compound  symmetry  system  measured  functional  remark  result
NbCsCl₆  #166  -  -  r2SCAN+D3(BJ)  -  average ε∞ 3.270; directionally averaged long-wavelength refractive index 1.808; refractive index difference ne − no -0.030
HgPbS  Pmn21  -  -  r²SCAN  -  average ε∞ 9.964; directionally averaged long-wavelength refractive index 3.157
half-Heusler BiRhZr  -  biaxially strained by +2% in the (001) plane  -  GGA-PBEsol  doubtful  average ε∞ 19.50; directionally averaged long-wavelength refractive index 4.416
In₂AgLi₃Cl₆  #5  -  -  r²SCAN  -  average ε∞ 3.793; directionally averaged long-wavelength refractive index 1.948
ZrLa₂CaO₆  #146  -  -  SG4  -  average ε∞ 4.563; directionally averaged long-wavelength refractive index 2.136; refractive index difference ne − no -0.065
Cd2Zn2Se3Te  C2  -  -  r²SCAN  doubtful  average ε∞ 6.880; directionally averaged long-wavelength refractive index 2.623
Cd₂K₂STe₂  #12  -  -  r²SCAN  -  average ε∞ 5.194; directionally averaged long-wavelength refractive index 2.279
antiferrodistortive TiSrO₃  -  +1% [100] uniaxial strain  unstrained TiSrO3 (cubic, Pm-3m): refractive index 2.409 (at 589 nm, synthetic); unstrained TiSrO3 (perovskite, Pm-3m): electronic permittivity 5.2  r2SCAN+D3(BJ)  -  average ε∞ 5.654; directionally averaged long-wavelength refractive index 2.378